First-principles data

We ran HSEsol on MnCuSrGe2 (space group F222) (F222 order) (remark: not the ground state) and found that its density of states N(E) averaged over approximately EF ± 0.4 eV is 0.220 states/eV per atom, its spin polarization near EF is 27.03 % and its highest spin moment of any atom is 3.950 Bohr magnetons.

We ran DFT-LDA on AlTlCu2Se4 (space group Aem2) and found that its density of states N(E) averaged over approximately EF ± 0.4 eV is 0.178 states/eV per atom.

We ran r²SCAN on Ga3B4As4Sb3 (space group R3m) and found that its density of states N(E) averaged over approximately EF ± 0.4 eV is 0.303 states/eV per atom.

We ran GGA-PBEsol on Al7Ni2Nb2Ta (space group Cm) and found that its density of states N(E) averaged over approximately EF ± 0.4 eV is 0.611 states/eV per atom.

We ran HSEsol on GePb8C3 (space group P3m1) (+1% biaxial strain in the (0001) plane) and found that its density of states N(E) averaged over approximately EF ± 0.4 eV is 0.335 states/eV per atom.

When LiMnSbO (space group Pmma) is calculated with BEEF-vdW, the density of states N(E) averaged over approximately EF ± 0.4 eV is 0.249 states/eV per atom and the highest spin moment of any atom is 3.032 Bohr magnetons.

We ran r²SCAN on Zr5Se8 (space group R-3m) (on the lattice of Zr5S8) and found that its density of states N(E) averaged over approximately EF ± 0.4 eV is 0.367 states/eV per atom.

When GaHgIr2 (space group Fm-3m) is calculated with MS-B86bl (remark: doubtful), the density of states N(E) averaged over approximately EF ± 0.4 eV is 0.415 states/eV per atom.

We ran BEEF-vdW on CdRu3Ta8 (space group P4/mmm) and found that its density of states N(E) averaged over approximately EF ± 0.4 eV is 0.875 states/eV per atom.

When TaMo2TiS8 (space group P-6m2) is calculated with vdW-DF3-opt1, the density of states N(E) averaged over approximately EF ± 0.4 eV is 0.311 states/eV per atom.

When GaNi2S3 (space group Cm) (Imm2 order) is calculated with WC, the density of states N(E) averaged over approximately EF ± 0.4 eV is 0.828 states/eV per atom.

We ran rVV10 on BiNi4Hf4Sb3 (space group Amm2) and found that its density of states N(E) averaged over approximately EF ± 0.4 eV is 0.650 states/eV per atom and its relative energy E_rel (reference: Fmm2 ordering) is 1.869 meV/atom.

We ran GGA-PBEsol on SrCaAg2F8 (space group I422) (remark: doubtful: a missing or small moment may come from starting with too little spin, or none) and found that its density of states N(E) averaged over approximately EF ± 0.4 eV is 0.443 states/eV per atom.

When BiPd2Y (space group Fm-3m) is calculated with DFT-LDA, the density of states N(E) averaged over approximately EF ± 0.4 eV is 0.340 states/eV per atom.

When SnGePb10 (space group P3m1) is calculated with HSE, the density of states N(E) averaged over approximately EF ± 0.4 eV is 0.210 states/eV per atom.

We ran GGA-PBEsol on VSn3S5Se3 (space group Cm) and found that its density of states N(E) averaged over approximately EF ± 0.4 eV is 0.450 states/eV per atom, its spin polarization near EF is 41.27 % and its highest spin moment of any atom is 0.844 Bohr magnetons.

We ran r2SCAN+rVV10 on Ge3Bi2Se6 (space group R3m) (at 1.5 GPa) and found that its density of states N(E) averaged over approximately EF ± 0.4 eV is 0.180 states/eV per atom.

When Al3Zr5 (space group I4/mcm) (-1.5% uniaxial strain along [001]) is calculated with r²SCAN (remark: doubtful: the average over energy may be far from the value at the Fermi level itself, and can even change the other way), the density of states N(E) averaged over approximately EF ± 0.4 eV is 1.030 states/eV per atom.

We ran r²SCAN on Mg7CuO8 (space group P4/mmm) and found that its density of states N(E) averaged over approximately EF ± 0.4 eV is 0.073 states/eV per atom, its spin polarization near EF is -75.94 %, its shear modulus (VRH average) is 121.4 GPa, its VRH-averaged elastic modulus E is 294.6 GPa, its elastic constant C11 is 294.9 GPa and its elastic constant C12 is 103.3 GPa.

We ran r²SCAN on NbTiC (space group P-3m1) (P-3m1 order with 25% unlike pairs) and found that its density of states N(E) averaged over approximately EF ± 0.4 eV is 0.705 states/eV per atom and its configurational energy relative to the ordered P-3m1 structure containing 12% unlike pairs is 24.15 meV/atom.

Experiment gives MnRh (tetragonal CuAu (L1_0) type, P4/mmm) an ordered moment of 2.3 μB (for Mn, 77 K, neutron diffraction). We ran EV93 on MnRh (space group Pm-3m) (spins parallel) and found that its density of states N(E) averaged over approximately EF ± 0.4 eV is 0.747 states/eV per atom, its spin polarization near EF is 75.49 % and its highest spin moment of any atom is 3.490 Bohr magnetons.

We ran DFT-LDA on InNbF3 (space group Pm-3m) (on the lattice of VInF3) (remark: doubtful: a missing or small moment may come from starting with too little spin, or none) and found that its density of states N(E) averaged over approximately EF ± 0.4 eV is 0.903 states/eV per atom.

We ran MVS on Al6Ni5 (space group Immm) (+2% biaxial strain in the (001) plane, other dimensions held) and found that its density of states N(E) averaged over approximately EF ± 0.4 eV is 0.403 states/eV per atom.

When 4Hb-tantalum disulfide (+3% uniaxial strain along [1-100]) is calculated with HSE06+D3(BJ), the density of states N(E) averaged over approximately EF ± 0.4 eV is 0.402 states/eV per atom.

We ran r2SCAN+SOC on InPt2Zr (space group Pm-3m) and found that its density of states N(E) averaged over approximately EF ± 0.4 eV is 0.414 states/eV per atom.

When VHf2WO8 (space group P2/m) (on the lattice of WTi2VO8) is calculated with GGA-PBEsol, the density of states N(E) averaged over approximately EF ± 0.4 eV is 0.453 states/eV per atom, the spin polarization near EF is 50.06 % and the highest spin moment of any atom is 1.445 Bohr magnetons.

We ran r²SCAN on Fe3MnN4 (space group Pmm2) (remark: doubtful: the average over energy may be far from the value at the Fermi level itself, and can even change the other way) and found that its density of states N(E) averaged over approximately EF ± 0.4 eV is 0.711 states/eV per atom.

We ran DFT-LDA on Cu2ZnMgN (space group P4/mmm) and found that its density of states N(E) averaged over approximately EF ± 0.4 eV is 0.340 states/eV per atom.

When Ni3Pd3GeSi5 (space group P4mm) (-2.4% uniaxial strain along [110]) is calculated with r2SCAN+rVV10, the density of states N(E) averaged over approximately EF ± 0.4 eV is 0.279 states/eV per atom, the energy difference ΔE with respect to the unstrained lattice is 6.149 meV/atom and the σ (uniaxial, tension positive) is -6.268 GPa.

When Al2ZnB6 (space group P6/mmm) (P6/mmm order with 42% unlike pairs) is calculated with GGA-PBEsol, the density of states N(E) averaged over approximately EF ± 0.4 eV is 0.115 states/eV per atom and the configurational energy relative to the ordered P6/mmm structure containing 50% unlike pairs is -1.673 meV/atom.

When NbScN2 (space group P3m1) is calculated with TASK, the density of states N(E) averaged over approximately EF ± 0.4 eV is 0.244 states/eV per atom.

When C14 Mn2Zr (space group P63/mmc) (no spin) is calculated with r²SCAN, the density of states N(E) averaged over approximately EF ± 0.4 eV is 1.268 states/eV per atom.